Computed values

We ran AM05 on Ge3Ir2Ni2Si (space group Pm, No. 6) (at 8 GPa) and found that its average volume per atom is 13.4 Å³/atom.

When As2PV2 (space group C2/m, No. 12) is calculated with DFT (PBE), the average volume per atom is 15.9 Å³/atom.